Calculations on La$_{2}$SSeH$_{2}$ (#164) with QSGW yield a calculated E$_{g}$^dir of 3.508 eV. With DFT (r2SCAN), we obtain for ordered HgSe$_{0.75}$S$_{0.25}$ (#38) (-3% strain applied along the [010] axis) a cell volume per atom of 29.8 Å3/atom. With DFT (r2SCAN), we obtain for ordered AgCd$_{0.5}$Zn$_{1.5}$Al$_{0.5}$Ga$_{0.5}$S$_{4}$ (#1) an E$_{f}$ of -0.87 eV atom⁻¹. Calculations on Ca$_{2}$MgNSb (#123) with DFT (LDA) yield a cell volume per atom of 19.5 Å3/atom. Calculations on Au2ZnSiTe4 (I-4) with MACE-MPA-0 (machine-learned potential) yield a cell volume per atom of 30.3 Å3/atom. With hybrid DFT (HSE06), we obtain for LaGaSe$_{2}$ (#4) (+3% biaxial strain in (001), no Poisson relaxation) a calculated E$_{g}$^dir of 1.343 eV, an E$_{strain}$ of 17.81 meV per atom and an average in-plane stress (σ$_{xx}$ + σ$_{yy}$)/2 (tensile > 0) of 3.527 GPa. With MACE-MPA-0 (machine-learned potential), we obtain for ordered YP$_{0.5}$Sb$_{0.5}$ (#123) (remark: without LO-TO splitting) an ω$_{max}$(Γ) of 208 cm-1. With PET-OMat-S (machine-learned potential), we obtain for La$_{2}$Ag$_{2}$SiAl (#156) a K$_{0}$ of 62 GPa. Calculations on SnSi$_{2}$C$_{3}$ (#44) with DFT (r2SCAN) yield an E$_{f}$ of 0.05 eV atom⁻¹. Calculations on KAgZrF$_{6}$ (#149) with SCAN+rVV10 yield a m$_{e}$* of 0.71 mₑ. Calculations on Cu2InAlS4 (I-42m) with r2SCAN+D3(BJ)-ATM yield a m$_{e}$* of 0.20 mₑ. With hybrid DFT (HSE06), we obtain for Rb$_{4}$AuHCl$_{2}$ (#10) a calculated bandgap of 3.37 eV.